First-principles data

Formula	Symmetry	System	Functional	Remark	Result
Hf2Au4Cd3	P-3m1	-	HSE06	-	N(E) within ~0.2 eV of EF 0.339 states/eV per atom
Zr3Ta3Ir2	Pmm2	-	r2SCAN	-	volume 18 Å^3/atom
Ga5AlN2As4	Cm	+3% uniaxial strain along [001]	SCAN	-	N(E) within ~0.4 eV of EF 0.028 states/eV per atom
MgIn2Se2Te2	C2	(001) in-plane biaxial strain of -3.6%	DD-r²SCANH	-	theoretical minimum direct energy gap 2.105 eV
La2Ni4CuSi3	P-4m2	-	SevenNet-0 (machine-learned potential)	-	formation enthalpy -0.7 eV atom⁻¹
Hf3As4	C2/m	-	BLYP	-	N(E) within ~0.2 eV of EF 0.203 states/eV per atom
Ba4N2HCl	R-3m	-	PET-OMAD-S (machine-learned potential)	-	Hill shear modulus 20.34 GPa; isotropic Young's modulus in the Voigt–Reuss–Hill (VRH) scheme 50.97 GPa; elastic tensor component C11 65.75 GPa; elastic tensor component C12 22.19 GPa; elastic tensor component C13 20.41 GPa; elastic tensor component C33 53.60 GPa
MnS	P42/mnm	-	PBEsol+DMFT	-	max. long-lived d moment (PM state) 4.633 Bohr magnetons; maximum instantaneous local moment of a d shell 4.672 Bohr magnetons
BeHg2SSe2	P3m1	-	HSE06	-	N(E) within ~0.2 eV of EF 0.299 states/eV per atom
Ta3W3Mo2	Immm	-	PBEsol	-	compression modulus 268 GPa
Ag2SiTe3	Cm	-	HSE06	-	N(E) within ~0.4 eV of EF 0.242 states/eV per atom
Mn6NiBi2	P-62m	-1% biaxial strain in the (10-10) plane	r2SCAN	-	N(E) within ~0.2 eV of EF 0.255 states/eV per atom; largest on-site spin moment 4.127 Bohr magnetons; total energy per atom referenced to zero strain 0.992 meV per atom; average of the two in-plane principal stresses (tension taken as positive) -0.805 GPa
SnBi3O7	C2221	-	r2SCAN	doubtful: the average over energy may be far from the value at the Fermi level itself, and can even change the other way	N(E) within ~0.4 eV of EF 0.286 states/eV per atom
ZrNiAs	Cmcm	-	r²SCAN+D3(BJ)	-	theoretical Eg 0.0 eV
WPt2Co	Cmcm	-	PBEsol	-	volume 14 Å^3/atom
Ag2Co2TiSe6	P-31m	-	MACE-MPA-0 (machine-learned potential)	without LO-TO splitting	highest optical phonon frequency at Γ 210 cm-1